Calculated properties

compound & space group & functional & remark & result \\
\hline
AlAs$_{3}$GaIn & P3m1, trigonal & TASK & - & orientationally averaged effective hole mass (harmonic average) 0.191 mₑ \\
Pb$_{4}$SSe$_{4}$Sr & Immm, orthorhombic & DFT-PBEsol & - & orientationally averaged effective hole mass (harmonic average) 0.163 mₑ; modulus of rigidity (Hill average) 28.46 GPa; E$_{VRH}$ 72.47 GPa; frequency of the highest optical mode at Γ in the computed cell 187.2 cm⁻¹; mixing energy relative to SrPb$_{4}$Se$_{5}$ and SrPb$_{4}$S$_{5}$ in the Immm structure 1.538 meV per atom; Poisson's ratio ν$_{H}$ in the Hill approximation 0.273 \\
RbLaIn2I6 & R3 & DFT (r2SCAN) & - & orientationally averaged effective hole mass (harmonic average) 0.767 mₑ \\
Cs$_{2}$Pt$_{3}$Te$_{4}$ & Fmmm, orthorhombic & mTASK & - & orientationally averaged effective hole mass (harmonic average) 1.001 mₑ \\
Au2SiS3 & Cc & vdW-DF-C09 & - & orientationally averaged effective hole mass (harmonic average) 0.646 mₑ \\
Pb$_{3}$S$_{2}$Se & Immm, orthorhombic & OFR2 & doubtful & orientationally averaged effective hole mass (harmonic average) 0.127 mₑ \\
Br$_{4}$K$_{2}$Sn & C2/m, monoclinic & optPBE-vdW & doubtful: it relaxed to a cell whose proportions differ from the given one's by over 8% & orientationally averaged effective hole mass (harmonic average) 1.298 mₑ; modulus of rigidity (Hill average) 7.09 GPa; E$_{VRH}$ 18.50 GPa; Poisson's ratio ν$_{H}$ in the Hill approximation 0.304; polycrystalline longitudinal sound velocity 2.691 km/s \\
BrI$_{3}$In$_{2}$KNa & Pm, monoclinic & TASK & - & orientationally averaged effective hole mass (harmonic average) 1.126 mₑ \\
Al$_{3}$As$_{3}$GaSb & P3m1, trigonal & DFT (r2SCAN) & - & orientationally averaged effective hole mass (harmonic average) 0.246 mₑ \\
Hf$_{2}$PtSe$_{8}$Sn & P3m1, trigonal & r²SCAN+rVV10 & - & orientationally averaged effective hole mass (harmonic average) 1.089 mₑ \\
Al$_{2}$CTe & I$\bar{4}$2d, tetragonal & mTASK & - & orientationally averaged effective hole mass (harmonic average) 0.442 mₑ \\
Ca$_{2}$Se$_{2}$SrTe & Cm, monoclinic & DFT (r2SCAN) & - & orientationally averaged effective hole mass (harmonic average) 0.428 mₑ; mixing energy relative to SrCa$_{2}$Te$_{3}$ and SrCa$_{2}$Se$_{3}$ in the P$\bar{3}$m1 structure 25.32 meV per atom \\
Cs$_{3}$KO$_{6}$Pb$_{4}$ & R3, rhombohedral & r²SCAN+rVV10 & - & orientationally averaged effective hole mass (harmonic average) 0.374 mₑ; mixing energy relative to K$_{2}$Pb$_{2}$O$_{3}$ and Cs$_{2}$Pb$_{2}$O$_{3}$ in the I213 structure 12.70 meV per atom \\
CoCu$_{2}$S$_{4}$Si & Pc, monoclinic & r²SCAN+rVV10 & not the ground state; doubtful & orientationally averaged effective hole mass (harmonic average) 0.751 mₑ \\
O$_{3}$SnTi & P2$_{1}$/m, monoclinic & rVV10 & - & orientationally averaged effective hole mass (harmonic average) 1.513 mₑ; modulus of rigidity (Hill average) 26.45 GPa; E$_{VRH}$ 66.53 GPa; Poisson's ratio ν$_{H}$ in the Hill approximation 0.257; polycrystalline longitudinal sound velocity 4.117 km/s \\
BaCl$_{6}$LaNa & P3, trigonal & DFT (r2SCAN) & doubtful & orientationally averaged effective hole mass (harmonic average) 1.121 mₑ \\